First-principles data

* ZrRhPdAg in Pmmm: DFT-r2SCAN atomic volume 16 Å3/atom
* Zn5S2Se2Te in Imm2: DFT-PBEsol Debye temperature derived from elastic moduli 285.0 K
* CdBe4Te5 in I-4m2: PET-MAD-S 1.6 (machine-learned potential) bulk modulus 51 GPa
* TiPd2Cu in I4/mmm: PET-OMat-S (machine-learned potential) bulk modulus 158 GPa